Computed values

| Crystal | Space group | System | Method | Remark | Result |
|---|---|---|---|---|---|
| ZrPtGa | P63/mmc | +0.75% uniaxial strain along [11-20] | PET-MAD-S 1.6 (machine-learned potential) | without LO-TO splitting | top zone-centre optical mode 255 cm-1 |
| F1 Li2 O2 Rh1 | P-3m1, trigonal | - | B3LYP | - | theoretical Eg (direct) 3.965 eV |
| cesium rubidium bismuth fluoride (CsRb2BiF6) | R3, rhombohedral | +1% biaxial strain in the (0001) plane | r²SCAN+SOC | - | volume 23.3 Å^3/atom |
| LiTiNO | Pmmn | - | SCAN+rVV10 | doubtful: the cell isn't fully relaxed | volume 9.0 Å^3/atom |